First-principles data

compound  symmetry  case  method  remark  mean electron effective mass [electron masses]
InI3  -  2D sheet  GGA-PBE  doubtful  1.61
CaSrTi2O6  P4mm  -  GGA-PBE  doubtful  0.66
orthorhombic SbTaO4  Cmmm, No. 65  -  GGA-PBE  -  0.43
hexagonal MgZn2O3  P6_3mc, No. 186  biaxially strained by +3% in the (10-10) plane  GGA-PBE  doubtful: the differences between the cells may be largely numerical noise or rounding  0.21